Computed values

crystal  symmetry  system  method  remark  result
Cs2SrMgH6  Fm-3m  -  G0W0 from r²SCAN, before the exciton  -  calculated band gap by G0W0, before the exciton 5.39 eV
Li₂Cu(CN)₃  P3m1, No. 156  -  r²SCAN  -  net magnetic moment 0.00 μB/atom
Na₃Mg₂Cd₄P₅  R3̄m, No. 166  -  r²SCAN  -  formation energy -0.43 eV/atom
LiCuVF7  C2  -  r²SCAN+U  -  volume 11.0 Å³/atom
NiPtAl  C2/m  -  GGA-PBE  -  calculated band gap 0.00 eV
Co₃RhN  Pm3̄m, No. 221  -  GGA-PBE  -  volume 10.8 Å³/atom
FeScO3  P63cm  -  r²SCAN  -  net magnetic moment 0.00 μB/atom
Rb2LiNdH5  P4/nmm  -  GGA-PBE  -  density 3.43 g/cm³; energy above competing phases 23 meV/atom; states at Fermi level 0.11 per eV per atom
Nb₂Pb₂C  P3̄m1, No. 164  -  r²SCAN  -  shear modulus 26 GPa; Young's modulus 66 GPa
TiRh₃B  Pm3̄m, No. 221  -  r²SCAN  -  formation energy -0.56 eV/atom
scacchite (manganese chloride)  -  -  r²SCAN+U+rVV10  -  net magnetic moment 0.00 μB/atom
Ca₆Pr₃Cu₂Bi₉  P3̄, No. 147  -  GGA-PBE  4f moments left out  net magnetic moment 0.00 μB/atom
Sr₂CoO₃  C2/m, No. 12  double counting: following, kelvin: 600  PBEsol+DMFT at 600 K, paramagnetic  -  gap of the paramagnet by DMFT 2.1 eV; paramagnet's largest lasting local moment along one axis by DMFT 2.8 μB; largest instantaneous local moment along one axis by DMFT 2.88 μB
BaPtTeO₆  P312, No. 149  -  r²SCAN  -  volume 15.5 Å³/atom
NaCrHfTe4  Cm  -  r²SCAN  -  net magnetic moment 0.00 μB/atom
CsK3Sn4  Cmcm  -  r²SCAN  -  volume 53.3 Å³/atom
Sc2CrIr5B2  P4/mbm  -  GGA-PBE  -  formation energy -0.69 eV/atom
Hg₃TeI₄  P1, No. 1  -  HSE06  -  net magnetic moment 0.00 μB/atom
SrIr₃Ga₂  P6/mmm, No. 191  -  r²SCAN  -  volume 17.7 Å³/atom
TiTa2O7  C2/c  -  GGA-PBE  -  net magnetic moment 0.00 μB/atom
ScCo5  F-43m  -  r²SCAN  -  largest atomic moment 1.96 μB; magnetisation 1.22 T; size of the spin polarisation at Fermi level 74 %; lead of parallel spins over the best other order 141.3 meV per magnetic atom
Cs2CuGaCl6  Fm-3m  -  HSE06  -  calculated least direct gap 1.13 eV
PdGeTeO₆  P3̄1c, No. 163  -  HSE06  -  calculated band gap 3.38 eV
Li₂SrPbO₄  I4̄2m, No. 121  -  r²SCAN  -  mass that the first step gives off as O2 1.7 %
Fe₃TiO₆  P1, No. 1  -  r²SCAN+U  -  density 5.00 g/cm³
ordered inverse spinel lithium iron(II) chloride  -  -  r²SCAN  -  net magnetic moment 0.00 μB/atom
YCoN₂  I4̄2d, No. 122  -  r²SCAN  -  largest atomic moment 1.46 μB; magnetisation 0.00 T; size of the spin polarisation at Fermi level 0.0 %; lead of parallel spins over the best other order -108.5 meV per magnetic atom
iron(II) perrhenate  Pmn2₁, No. 31  -  r²SCAN+U  -  largest atomic moment 3.45 μB; magnetisation 0.00 T; lead of parallel spins over the best other order -1 meV per magnetic atom
NaH₂BS₃O₁₂  P1, No. 1  -  DD-r²SCANH  -  calculated band gap 11.27 eV
HfMo₄Si₃  I4/mcm, No. 140  -  GGA-PBE  -  shear modulus 91 GPa; Young's modulus 239 GPa
BiBrCl₂  P2₁/c, No. 14  -  HSE06  -  calculated least direct gap 3.78 eV
TiW₃  P4/mmm, No. 123  -  r²SCAN  -  shear modulus 107 GPa; Young's modulus 281 GPa